Formula; Symmetry; System; Method; Remark; Calculated energy band gap [eV]; measured
Mg2ZnO3; No. 164; -; GW (G0W0 from PBE); -; 5.02; -
In3Se2S; -; 2D sheet, biaxially strained in plane by +0.5%; HSE06@PBE; -; 2.21; -
YScAl2N4; No. 10; -1.5% biaxial strain in (001), no Poisson relaxation; DFT-LDA; -; 0.39; -
HfSnO4; R-3m; -; PW91; -; 2.38; -
LaYPt4Ga4; No. 99; -2% equibiaxial strain in (001); GGA-PBE; -; 0.00; -
WAl2B2; No. 44; -; GGA-PBEsol; doubtful: the gap is so narrow that the bands may be crossed or inverted; 0.05; -
PdPtAsI; No. 156; -; HSEsol; -; 0.00; -
BePdF6; No. 148; -1.2% equibiaxial strain in (0001); HSE06@PBE; -; 3.66; -
MoSeTe; No. 187; -4.5% biaxial strain in (0001), no Poisson relaxation; HSE06@PBE; -; 0.58; -
PbLa2HfO6; No. 14; -; r²SCAN; -; 3.11; -
Hf2ZrS5Se; No. 156; +1.5% biaxial strain in (0001), no Poisson relaxation; HSE06@PBE; -; 1.64; -
La2ScAlO6; No. 123; 8 GPa; GGA-PBE; -; 3.06; -
CuAu-ordered GaAlN2; -; uniaxial ε_[001] = +3%, ε_⊥ = 0; DFT-LDA; -; 2.75; -
HfNbN2; No. 156; keeping the TaNbN2 lattice; GGA-PBE; -; 0.00; -
La2V2O9; C2/m; -; DFT-LDA; doubtful: the gap is so narrow that the bands may be crossed or inverted; 0.02; -
ZrSnSe4; -; sheet, +1.6% biaxial strain in its plane; revPBE; -; 0.00; -
GeZn3O4; P4/mmm; on the lattice of CdZn3O4; GGA-PBEsol; -; 0.00; -
Cs2TlBiBr6; No. 225; -2.25% equibiaxial strain in (001); GGA-PBE; -; 1.46; -
CoNi6Cu; P4/mmm; -; optB88-vdW; -; 0.00; -
Zn3S2Se; P3m1; -1% biaxial strain in the (0001) plane; WC; -; 1.68; -
Hf3Nb4C3N4; No. 8; -; WC; -; 0.00; -
Sn3N4 (tritin tetranitride); No. 159; -; HSE06@PBE; -; 1.44; Sn3N4 (γ, spinel, Fd-3m): band gap 1.6 eV (direct, approximate)
NbWO4; No. 65; uniaxial ε_[010] = +1.6%, ε_⊥ = 0; GGA-PBE; -; 0.00; -
cubic aluminum monophosphide; -; +0.8% equibiaxial strain in (001); GGA-PBE; -; 1.55; unstrained AlP (F-43m): band gap 2.45 eV (300 K, indirect)
Fe2PtNi; No. 65; +3% biaxial strain in (010), no Poisson relaxation; GGA-PBEsol; -; 0.00; -
Ge3Si7; No. 8; uniaxial ε_[100] = +2.4%, ε_⊥ = 0; HSE06@PBE; -; 1.01; Si0.70Ge0.30 (alloy, amorphous): optical gap 1.5 eV (film, hydrogenated amorphous alloy)
Al3PAs2; No. 156; -; HSEsol; -; 1.98; -
GeSi2N4; No. 11; 15 GPa; vdW-DF-C09; -; 4.07; -
Cs2YAgCl6; No. 225; +2% equibiaxial strain in (001); GGA-PBEsol; -; 3.52; -
Ba2AlTaO6 (barium aluminum tantalate); No. 123; +2% equibiaxial strain in (001); r²SCAN; -; 1.15; -
HfZrS4; No. 65; -; HSE06@PBE; -; 1.23; -
Bi2O2Se; I4/mmm; at 1.5 GPa; HSE06@PBE; -; 1.15; -